crystal  space group  functional  lowest q = 0 optical phonon frequency ν_opt (minus sign if imaginary) [cm^-1]
In₄SbSe₃  No. 139  PET-OMAD-S (machine-learned potential)  31.01
Ag₂ZnSiTe₄  No. 82  PET-OMat-S+D3(BJ) (machine-learned potential)  14.80
Nb2Ti3V4  P-3m1  DFT-PBEsol  78.08
Co₄AuGa₅  No. 123  SevenNet-l3i5 (machine-learned potential)  -30.18